Calculated properties

1. La₂Y₂LuP₅ in C2/m: r²SCAN volumetric mass density 5.306 g/cm3, ⟨dNN⟩ 2.848 Å, cell length a 12.96 Å, b lattice parameter 5.832 Å, unit cell dimension c 9.176 Å, β angle of the conventional unit cell 134.9 °